Simulation summary

Ni<sub>2</sub>NbMg (P4/mmm) | PET-OMat-S (machine-learned potential) (remark: without LO-TO splitting) | ω<sub>max</sub>(Γ): 285 cm-1
anti-CdI2-type tantalum hemicarbide, +3.6% [11-20]/[1-100] shear strain | LDA (VWN) | density of electronic states g(E) within roughly 0.2 eV on either side of the Fermi level: 0.249 states/eV per atom